Calculated properties

We ran CCSD(T)//PBE0-D3(BJ) on the gas-phase reaction [GeBr2]2 → 2 GeBr2 (remark: not checked against measurements) and found that its ΔH_298K of dissociation is 76.0 kJ mol⁻¹.